Simulation summary

| Crystal | Case | Functional | Remark | Desorption energy of both gaseous products [eV] |
|---|---|---|---|---|
| hydroxylated wz-ZnO(0001) with 5.6 bridging OH per nm² | etch step *Zn + *OH + HF(g) + H2O(g) → *Zn-F + H2O(g) + H2O(g) (HF turning OH into H2O, with H2O as the proton's relay), in-plane cell area of 1.08 nm² | r2SCAN+rVV10 | not checked against measurements; a better way to the gas may need less; other bonds change too; the polar slab has an unscreened field | 2.62 |